First-principles data

monoclinic Ge2Se6Si in C2/c
functional: r²SCAN+rVV10
rigidity modulus: 15 GPa
Young's modulus E: 37 GPa

Mg2Pd5Bi in Pbam
functional: DFT-r2SCAN
rigidity modulus: 35 GPa
Young's modulus E: 97 GPa

NaCl-type BiTm
functional: DFT-r2SCAN
rigidity modulus: 39 GPa
Young's modulus E: 97 GPa

tetragonal TaW8 in I4/mmm
functional: DFT-r2SCAN
rigidity modulus: 149 GPa
Young's modulus E: 384 GPa

orthorhombic BaGeSe4Zn in Ama2
functional: DFT-r2SCAN
rigidity modulus: 16 GPa
Young's modulus E: 40 GPa

triclinic Cu19Sn16 in P1
functional: r²SCAN+rVV10
rigidity modulus: 48 GPa
Young's modulus E: 124 GPa

trigonal I3Ir2La4 in P-3m1
functional: r²SCAN+rVV10
rigidity modulus: 17 GPa
Young's modulus E: 43 GPa

monoclinic CoSi2Zr2 in C2/m
functional: DFT-r2SCAN
rigidity modulus: 106 GPa
Young's modulus E: 261 GPa